Calculated properties

r²SCAN on r²SCAN+rVV10 geometries predicts that a C atom (in C4H10AlO; bonded to 3 H and C; one of 2 alike) of reacted AlMe2(OiPr) (split into C4H10AlO (on Rh) and CH3 (on Rh)) on clean (111) surface of rhodium (coverage 1.01 per nm²) (remark: other products may be lower) has a ground-state Bader charge of C of 0.01 e, a Bader charge of C with the core hole (hole charge included) of -1.12 e and an adsorbate Bader electron gain in the core-hole state (overstates charge transfer) of 0.43.

r²SCAN on r²SCAN+rVV10 geometries predicts that a C atom (bonded to 3 H and N; one of 8 alike) of intact adsorbed Hf(NMe2)4 on (-111)-oriented monoclinic HfO$_2$ after surface hydroxylation (2.3 × 10¹⁴ terminal and 2.3 × 10¹⁴ bridging OH groups/cm²) (coverage 0.76 per nm²) (remark: at best metastable, as a reacted form is lower) has a ground-state Bader charge of C of 0.35 e, a Bader charge of C with the core hole (hole charge included) of -0.77 e, an adsorbate Bader electron gain in the core-hole state (overstates charge transfer) of 0.15 and a range of initial-state C 1s core-level shifts among like atoms (max − min) of 0.81 eV.

r²SCAN on r²SCAN+rVV10 geometries predicts that a C atom (in C12H15HfO; bonded to 3 C and Hf; one of 2 alike) of the adsorbed product of the step O-Hf(MeCp)2(OMe)* + H2O → O-Hf(MeCp)2(OH)* + MeOH (earlier: Hf(MeCp)2Me(OMe) binds at O-H and loses Me as CH4) on α-cristobalite SiO2(101) with 4.9 single silanols per nm² (coverage 0.61 per nm²) (remark: the product may have lower forms) has a ground-state Bader charge of C of -0.16 e, a Bader charge of C with the core hole (hole charge included) of -1.27 e, an adsorbate Bader electron gain in the core-hole state (overstates charge transfer) of 0.09 and a range of initial-state C 1s core-level shifts among like atoms (max − min) of 0.16 eV.

r²SCAN on r²SCAN+rVV10 geometries predicts that a C atom (bonded to H, 2 C and Mg; C-C 1.39 to 1.44 Å, C-Mg 2.40 Å) of intact adsorbed MgCp2 on Mo(110)-(2×1)-O (θ = 1/2, 3-fold hollow sites) (coverage 0.89 per nm²) (remark: partly dissociated, with a bond stretched by over 18%) has a ground-state Bader charge of C of -0.21 e, a Bader charge of C with the core hole (hole charge included) of -1.34 e and an adsorbate Bader electron gain in the core-hole state (overstates charge transfer) of 0.66.

r²SCAN on r²SCAN+rVV10 geometries gives a C atom (bonded to 2 C and N) of intact adsorbed aniline on amorphous Al$_2$O$_3$ with a surface OH density of 7.2 nm⁻² (coverage 0.90 per nm²) (remark: one small patch, and a learned potential made the glass; the surface is metastable, as it has a lower form) a ground-state Bader charge of C of 0.20 e, a Bader charge of C with the core hole (hole charge included) of -0.87 e and an adsorbate Bader electron gain in the core-hole state (overstates charge transfer) of 0.09.

r²SCAN on r²SCAN+rVV10 geometries predicts that a C atom (bonded to 2 H, O and C) of intact adsorbed EtOH on bare Si(100), with buckled dimers (p(2×2)) (coverage 0.85 per nm²) has a ground-state Bader charge of C of 0.33 e.

r²SCAN on r²SCAN+rVV10 geometries gives a C atom (bonded to 2 H, C and Ru; one of 2 alike) of intact adsorbed tricarbonyl(2,3-dimethylbutadiene)ruthenium on bare W(110) (coverage 0.88 per nm²) (remark: at best metastable, as a reacted form is lower) a ground-state Bader charge of C of -0.17 e, a Bader charge of C with the core hole (hole charge included) of -1.20 e, an adsorbate Bader electron gain in the core-hole state (overstates charge transfer) of 0.81 and a range of initial-state C 1s core-level shifts among like atoms (max − min) of 0.07 eV.

r²SCAN on r²SCAN+rVV10 geometries predicts that a C atom (bonded to H and 2 C, and to Ru of the surface; one of 5 alike) of intact adsorbed benzaldehyde on clean (0001) surface of ruthenium (coverage 0.99 per nm²) has a ground-state Bader charge of C of -0.09 e, a Bader charge of C with the core hole (hole charge included) of -1.22 e, an adsorbate Bader electron gain in the core-hole state (overstates charge transfer) of 0.86 and a range of initial-state C 1s core-level shifts among like atoms (max − min) of 0.73 eV.

r2SCAN gives a carbon–boron defect pair (C$_{i}$–B$_{Si}$) in 4H-CSi (4H polytype, charge +1, on the Si site with 4 C at 1.88 to 1.89 Å, atom: C with 1 B at 1.46 Å and 2 C at 1.47 to 1.48 Å, part of the defect) a ground-state Bader charge of C of -0.71 e.